A (100)-oriented surface of Mg-Ag-Cu compound MgAg2Cu (space group #139) (6.0 Å thick layer) was studied in r²SCAN, where its average nearest-neighbor distance equals 2.741 Å, its slab thickness between the outermost nuclei equals 4.183 Å and its shortest interatomic distance equals 2.725 Å.
The (100) surface of PdCuIn4 (space group I422) (9.9 Å film) was studied in r²SCAN, where its average nearest-neighbor distance equals 2.714 Å, its slab thickness between the outermost nuclei equals 8.533 Å and its shortest interatomic distance equals 2.702 Å.
Within PBEsol, a (100)-oriented surface of Np-Rh-In compound Np2Rh2In (space group #127) (7.5 Å thick layer) is found to have an average nearest-neighbor distance of 2.715 Å, a slab thickness between the outermost nuclei of 5.947 Å and a shortest interatomic distance of 2.675 Å.
Within r²SCAN, a (100)-oriented surface of Sr-Co-Ga compound SrCo2Ga5 (space group #71) (7.9 Å thick layer) is found to have an average nearest-neighbor distance of 2.443 Å, a slab thickness between the outermost nuclei of 6.255 Å and a shortest interatomic distance of 2.252 Å.
A (010)-oriented surface of barium scandium gold sulfide (BaScAuS3) (space group #11) (3.9 Å thick layer) was studied in HSE06, where its average nearest-neighbor distance equals 2.474 Å, its slab thickness between the outermost nuclei equals 3.359 Å and its shortest interatomic distance equals 2.303 Å.
Within HSE06, a (11-20)-oriented surface of Al5P2Sb3 (space group #160) (8.3 Å thick layer) is found to have an average nearest-neighbor distance of 2.465 Å, a slab thickness between the outermost nuclei of 7.242 Å and a shortest interatomic distance of 2.318 Å.
Within r²SCAN, a (110)-oriented surface of zincblende copper(I) iodide (12.6 Å thick layer) is found to have an average nearest-neighbor distance of 2.562 Å, a slab thickness between the outermost nuclei of 10.96 Å and a shortest interatomic distance of 2.526 Å.
Within HSE06, a (110)-oriented surface of cesium yttrium mercury selenide (CsYHgSe3) (space group #63) (4.1 Å thick layer) is found to have an average nearest-neighbor distance of 2.748 Å, a slab thickness between the outermost nuclei of 3.191 Å and a shortest interatomic distance of 2.466 Å.
A (110)-oriented surface of lanthanum niobium oxide (LaNb2O6) (space group #12) (3.7 Å thick layer) was studied in r²SCAN, where its average nearest-neighbor distance equals 1.932 Å, its slab thickness between the outermost nuclei equals 2.379 Å and its shortest interatomic distance equals 1.842 Å.
A (100)-oriented surface of Sr-Pt-Cu-Ga compound SrPt2CuGa (space group #119) (6.3 Å thick layer) was studied in r²SCAN, where its average nearest-neighbor distance equals 2.612 Å, its slab thickness between the outermost nuclei equals 4.407 Å and its shortest interatomic distance equals 2.451 Å.
Within PBEsol, a slab model of the (10-11) surface of iron aluminum germanide (Fe3AlGe) (≈8-Å-thick layer with the outermost Al substituted by Zn, indices in the ordered crystal's lattice basis) is found to have an average nearest-neighbor distance of 2.384 Å, a distance between the outermost atomic planes of 7.456 Å and a substituent–host nearest-neighbor distance in the film of 2.478 Å.
The (11-20) surface of La3GeS2 (space group P-3m1) (4.2 Å film) was studied in r²SCAN, where its average nearest-neighbor distance equals 2.785 Å, its slab thickness between the outermost nuclei equals 2.267 Å and its shortest interatomic distance equals 2.725 Å.
The (100) surface of In3P2As (space group Pmn21) (4.2 Å film) was studied in HSE06, where its average nearest-neighbor distance equals 2.507 Å, its slab thickness between the outermost nuclei equals 2.809 Å and its shortest interatomic distance equals 2.483 Å.
Within r²SCAN, the (100) surface of RuNi4Al5 (space group C2/m) (17.8 Å film) is found to have an average nearest-neighbor distance of 2.440 Å, a slab thickness between the outermost nuclei of 16.50 Å and a shortest interatomic distance of 2.333 Å.
A (110)-oriented surface of Ru-Ir-Ni-Al compound Ru4IrNiAl4 (space group #99) (6.2 Å thick layer) was studied in r²SCAN, where its average nearest-neighbor distance equals 2.513 Å, its slab thickness between the outermost nuclei equals 4.349 Å and its shortest interatomic distance equals 2.442 Å.
A (100)-oriented surface of barium nickel tin germanide (BaNiSnGe2) (space group #107) (9.1 Å thick layer) was studied in r²SCAN, where its average nearest-neighbor distance equals 2.635 Å, its slab thickness between the outermost nuclei equals 7.406 Å and its shortest interatomic distance equals 2.299 Å.
Within HSE06+D3, a free-standing 2D crystal of YSiTe3 (space group #162) (thickness 1 layer) is found to have an average nearest-neighbor distance of 2.589 Å, a distance between the outermost atomic planes of 3.869 Å and an a of 7.243 Å.
A (11-20)-oriented surface of indium manganese gallium fluoride (InMnGaF6) (space group #149) (5.4 Å thick layer) was studied in HSE06, where its average nearest-neighbor distance equals 1.916 Å, its slab thickness between the outermost nuclei equals 6.025 Å and its shortest interatomic distance equals 1.805 Å.
A (010)-oriented surface of Ni-Au-Ag-Sn compound Ni2AuAgSn4 (space group #12) (6.1 Å thick layer) was studied in r²SCAN, where its average nearest-neighbor distance equals 2.568 Å, its slab thickness between the outermost nuclei equals 4.074 Å and its shortest interatomic distance equals 2.505 Å.
A (001)-oriented surface of V-Cr-Mn compound V3CrMn (space group #63) (8.1 Å thick layer) was studied in r²SCAN, where its average nearest-neighbor distance equals 2.394 Å, its slab thickness between the outermost nuclei equals 6.055 Å and its shortest interatomic distance equals 2.342 Å.
A (100)-oriented surface of hafnium niobium titanium oxide (HfNb2TiO8) (space group #44) (10.1 Å thick layer) was studied in r²SCAN, where its average nearest-neighbor distance equals 1.939 Å, its slab thickness between the outermost nuclei equals 9.281 Å and its shortest interatomic distance equals 1.801 Å.
Within r²SCAN, the (10-10) surface of ScPdP (space group P-62m) (17.0 Å film) is found to have an average nearest-neighbor distance of 2.528 Å, a slab thickness between the outermost nuclei of 15.79 Å and a shortest interatomic distance of 2.441 Å.
Within PBEsol, a (100)-oriented surface of USiSe (space group #139) (5.8 Å thick layer) is found to have an average nearest-neighbor distance of 2.693 Å, a slab thickness between the outermost nuclei of 4.061 Å and a shortest interatomic distance of 2.368 Å.
The (11-20) surface of Hf4AlC2Se (space group P-6m2) (5.0 Å film) was studied in r²SCAN, where its average nearest-neighbor distance equals 2.312 Å, its slab thickness between the outermost nuclei equals 4.281 Å and its shortest interatomic distance equals 2.147 Å.
Within PBEsol, a (11-20)-oriented surface of cesium europium sulfide (CsEuS2) (space group #166) (4.1 Å thick layer) is found to have an average nearest-neighbor distance of 2.843 Å, a slab thickness between the outermost nuclei of 2.720 Å and a shortest interatomic distance of 2.645 Å.
Within r²SCAN, a (10-10)-oriented surface of lanthanum cobalt aluminum silicide (La3CoAl3Si2) (space group #189) (18.4 Å thick layer) is found to have an average nearest-neighbor distance of 2.736 Å, a slab thickness between the outermost nuclei of 17.32 Å and a shortest interatomic distance of 2.596 Å.
Within r²SCAN, the (100) surface of CsAgBiCl6 (space group C2) (10.7 Å film) is found to have an average nearest-neighbor distance of 2.601 Å, a slab thickness between the outermost nuclei of 9.583 Å and a shortest interatomic distance of 2.340 Å.
The (11-20) surface of Zr4InC2S (space group P-6m2) (6.7 Å film) was studied in r²SCAN, where its average nearest-neighbor distance equals 2.349 Å, its slab thickness between the outermost nuclei equals 5.562 Å and its shortest interatomic distance equals 2.158 Å.
Within r²SCAN, a (11-20)-oriented surface of titanium chromium carbide (TiCrC) (space group #160) (10.3 Å thick layer) is found to have an average nearest-neighbor distance of 1.962 Å, a slab thickness between the outermost nuclei of 9.028 Å and a shortest interatomic distance of 1.854 Å.
A (110)-oriented surface of Mg-Zr-Co compound MgZr3Co2 (space group #123) (8.6 Å thick layer) was studied in PBEsol, where its average nearest-neighbor distance equals 2.619 Å, its slab thickness between the outermost nuclei equals 6.911 Å and its shortest interatomic distance equals 2.479 Å.
Within r²SCAN, a (001)-oriented surface of Ti-Sn compound Ti2Sn (space group #63) (6.6 Å thick layer) is found to have an average nearest-neighbor distance of 2.825 Å, a slab thickness between the outermost nuclei of 4.631 Å and a shortest interatomic distance of 2.778 Å.
The (100) surface of Ca3Cu2Al7 (space group C2/m) (9.0 Å film) was studied in r²SCAN, where its average nearest-neighbor distance equals 2.668 Å, its slab thickness between the outermost nuclei equals 7.541 Å and its shortest interatomic distance equals 2.393 Å.